Calculated properties

Sn₃Pb₅O₁₂ (space group P1, no. 1) by HSE06 (remark: doubtful: it includes the strain energy of another functional's geometry) => energy of mixing from Pb2O3 and Sn2O3 in the P21/c structure -72.06 meV/atom